Calculated properties

monoclinic Ba₄YIr₃O₁₂ (C2/m) / DFT-r2SCAN / hull distance 0.0 meV atom⁻¹ / cohesive energy Ec 5.62 eV atom⁻¹ / density ρ 7.98 g/cm3 / E_form (SOC) -2.252 eV atom⁻¹
monoclinic La₄NiAl (P2₁/m) / DFT-r2SCAN / average QTAIM charge of La 0.80 e / average QTAIM charge of Ni -1.60 e / average QTAIM charge of Al -1.59 e
tetragonal TaZn (P4/mmm) / DFT-r2SCAN / Ta–Zn nearest-neighbor distance 2.76 Å / nearest-neighbour spacing d(Ta–Ta) 2.79 Å
trigonal Sr₃Ti₂NbO₉ (P3̄m1) / r2SCAN+U / magnetization M 0.00 Bohr magnetons per atom